Al diffusion along the Σ19 (116)[1-10] symmetric tilt grain boundary in bcc Mo
functional: r²SCAN
remark: this method missed its lab check
segregation energy from the energetically most favorable site in bulk molybdenum (negative if exothermic): -0.67 eV